DFT results

reaction Ru(CH2CHCHCH2)(PhEt)* → Ru(cyclo[C(CHCH3)CHCHCHCHCH])(CH2CHCHCH2)* + H* on Ru(0001) precovered with 7.5 CO per nm², 1.59 nm² cell, PhEt: ethylbenzene
functional: rev-vdW-DF2
remark: this method missed its lab check on clean surfaces' barriers
energy of the transition state relative to the gas-phase reactant: -1.51 eV
energy of the transition state less that on the clean surface, both relative to the gas: 1.41 eV

monoclinic hafnium oxide, substitutional S on the O site complexed with the F interstitial (S(O)–F(i)), charge 0, spin 1/2, on the O site with 3 Hf at a mean 2.08 Å, about C1 symmetry, nucleus: Hf with 7 O at 2.10 to 2.25 Å and 1 S at 2.55 Å, 2.55 Å from the atom with the most spin
functional: r²SCAN on HSE06 geometries
remark: this charge is never the stable one
net spin on the atom (in its Voronoi cell): -0.002 electrons